{"formula": "bilayer of a-HfO2 on top of a-InGaZn4O7", "case": "O vacancy (charge 0; 2.0 Å into the amorphous InGaZn4O7 from the interface; nearest its centre are Zn at 1.6 Å, Ga at 2.0 Å and Zn at 2.0 Å) in a stack", "xc": "PBEsol on HSE06 geometries", "remark": "atoms' shifts narrowly missed their lab check; one small model of the interface; includes a wider rearrangement of the stack; atoms move off their sites", "change in initial-state Zn 2p binding energy caused by the defect at one atom 3.2 Å from its centre [eV]": 0.02, "change in initial-state In 3d binding energy caused by the defect at one atom 3.3 Å from its centre [eV]": 0.34, "initial-state O 1s core-electron binding energy shift (ΔCEBE) induced by the defect on one atom lying 3.3 Å from its centre, the lower in value of 2 classes at that radius [eV]": -0.13, "change in O 1s binding energy on introducing the defect (initial-state model, single atom, higher in value of 2 kinds of site 3.3 Å from the defect centre) [eV]": 0.19, "mean initial-state O 1s core-level shift (CLS) in binding energy due to the defect for 2 atoms at 3.4 Å from its centre [eV]": 0.07, "change in initial-state O 1s binding energy caused by the defect at one atom 3.5 Å from its centre [eV]": 0.91}